DFT results

H-passivated Ge(001)-(2×1), neutral Al atom on Ge's site, slab model with a 1.28 nm² lateral cell / r²SCAN+rVV10 / average Al–host bond length in the topmost atomic layer: 2.53 Å / average bond distance ⟨r⟩ to the surrounding host atoms for Al in the second atomic plane: 2.48 Å / average length of the Al–host bonds in the third atomic layer, in the trough between dimer rows: 2.48 Å / mean aluminum–host bond length in the third atomic layer under a dimer row: 2.45 Å / mean Al–host bond length in the fourth atomic layer (between the dimer rows): 2.47 Å / mean nearest-neighbour Al–host distance in the fourth atomic layer, below a dimer row: 2.43 Å